DFT results

According to LAK, CaO6SeTi (space group P-31m, trigonal) has a net spin moment of 0.06 μB/atom.
At the DFT (PBEsol) level, Ge2Pd3RuSi2 (space group P4mm, tetragonal) ((001) biaxial strain, ε = -0.75%) shows a net spin moment of 0.06 μB/atom.
According to hybrid DFT (HSE06), Ag2Au6Mn (space group C2/m, monoclinic) (+2.4% (100) biaxial strain, out-of-plane dimension fixed) has a net spin moment of 0.52 μB/atom.
At the DFT-LDA level, Ti2ZrMoS8 (space group P2/m) shows a net spin moment of 0.00 μB/atom.
At the DFT (PBEsol) level, L10 GaMn (space group P4/mmm, tetragonal) (uniaxially strained by +1% along [110]) (remark: not the ground state) shows a net spin moment of 0.00 μB/atom.
At the DFT (r2SCAN) level, Co3Pd5 (space group P4/mmm) (+1.5% biaxial strain in the (001) plane) shows a net spin moment of 0.98 μB/atom.
At the LDA+U level, double perovskite barium manganese tungstate (space group Fm-3m, cubic) (remark: not the ground state) shows a net spin moment of 0.50 μB/atom.
At the r²SCAN+rVV10 level, CoIrScSn (space group F-43m, cubic) shows a net spin moment of 0.26 μB/atom.
At the r²SCAN+rVV10 level, VMo2PtSe8 (space group P2/m) shows a net spin moment of 0.11 μB/atom.
At the HSEsol level, TlUF6 (space group R-3) shows a net spin moment of 0.12 μB/atom.
At the SCAN level, AlCo2Nb (space group Fm-3m, cubic) (in the NbIr2Al lattice) shows a net spin moment of 0.55 μB/atom. Measurements on unstrained AlCo2Nb (Fm-3m) find a saturation moment per atom of 0.338 μB (at 4.2 or 5 K).
According to HSE12s, Fe5Ni6Si (space group C2/m, monoclinic) has a net spin moment of 1.70 μB/atom.
At the DFT (r2SCAN) level, Pd5TeV (space group P4/mmm, tetragonal) shows a net spin moment of 0.00 μB/atom.
According to DFT (PBEsol), B2CPu (space group R-3m, rhombohedral) ((10-10) biaxial strain, ε = +3%) has a net spin moment of 1.19 μB/atom.
According to DFT-LDA, CuF6Mo (space group R-3, rhombohedral) has a net spin moment of 0.12 μB/atom.
According to TM, ordered Hf0.5Zr0.5CoPtZn (space group P-4m2, tetragonal) (in the HfZrCo2Ni2Zn2 lattice) has a net spin moment of 0.25 μB/atom.
According to hybrid DFT (HSE06), MnNiSi (space group Cm, monoclinic) has a net spin moment of 0.42 μB/atom. As measured, MnNiSi (orthorhombic Co2P type, Pnma) has a saturation moment per atom of 0.837 μB (powder, Faraday method).
At the DFT (r2SCAN) level, Al2FeIr2MnNb2 (space group P-4m2, tetragonal) shows a net spin moment of 0.65 μB/atom.
At the SOGGA11 level, Au3Mn2Pt3 (space group Pmmm, orthorhombic) shows a net spin moment of 1.15 μB/atom.
According to hybrid DFT (HSE06), Au2Fe3 (space group P4/mmm, tetragonal) (in the Fe3Ni2 lattice) (remark: doubtful: it relaxed to a cell whose proportions differ from the given one's by over 8%) has a net spin moment of 1.79 μB/atom.
According to DFT (r2SCAN), Rb2MoOCl5 (space group I4mm) (+2% biaxial strain in the (110) plane) has a net spin moment of 0.11 μB/atom.
According to DFT (PBEsol), Au5Cr2Si (space group Pbam, orthorhombic) (remark: not the ground state) has a net spin moment of 0.90 μB/atom.
At the TPSSh level, trirutile copper(II) tantalate shows a net spin moment of 0.11 μB/atom.
According to optPBE-vdW, Gd3SSn (space group Pm-3m, cubic) has a net spin moment of 4.15 μB/atom.